DFT-r2SCAN run on Br2 Pd1 [R3̄m] finished: largest atom-resolved magnetic moment = 1.14 Bohr magnetons, magnetisation μ_0M = 0.00 T, min(E_non-FM) − E_FM = -14 meV per magnetic atom